* amorphous Al2O3 with 7.2 OH/nm², MoCl5 adsorbed on a full inhibitor layer of benzotriazole (bound by benzotriazole + OH* → C6H4N3* + H2O; 3.6 per nm²), lateral cell area 1.11 nm², under 10 Pa of gas: transition-state theory on HSE06-D3(BJ)//r2SCAN+rVV10 (remark: not checked against measurements; one patch of a glass that a learned potential made; the slab has a lower form; with estimated vibrations) log10 of the equilibrium fractional coverage by the intact molecule, ignoring reactions (400 °C) -7.4
* bare W(110), bis(cyclopentadienyl)dimethylhafnium adsorbed on a full inhibitor layer of ethanol (bound by EtOH → C2H5O* + ½ H2; 6.7 per nm²), 1.48 nm² cell, gas at 10 Pa: transition-state theory on r2SCAN+rVV10 (remark: not checked against measurements; with estimated vibrations) log10 of the equilibrium fractional coverage by the intact molecule, ignoring reactions (250 °C) -8.9